First-principles data

* ScGaP2 [R-3m]: r²SCAN+rVV10 DOS near E_F (about ±0.2 eV) 0.224 states/eV per atom, mean Fermi velocity ⟨v_F⟩ 4.965 10⁵ m/s